Computed values

[PBE] CdSnN2 (P3m1), on the lattice of ZnSnN2: mean nearest-neighbor separation = 2.025 angstrom, mean Cd-site bond distance (CN = 4) = 2.129 angstrom